Computed values

Sc3Ti2N4 (R-3m), on the lattice of Sc3Zr2N4 | hybrid DFT (HSE06) | calculated bandgap energy: 0.0 eV
A15 Nb3Ge (Pm-3n), -0.5% biaxial strain in the (111) plane | hybrid DFT (HSE06) | calculated bandgap energy: 0.0 eV [experiment: unstrained Nb3Ge (A15, Pm-3n): band gap 0 eV (a metal, no gap)]
Tl2Cu2TiSe4 (C2/m) | DFT-PBEsol | calculated bandgap energy: 0.0 eV
BaSr3Cd4Bi4S2 (Amm2), at 6 GPa | DFT-PBEsol | calculated bandgap energy: 0.0 eV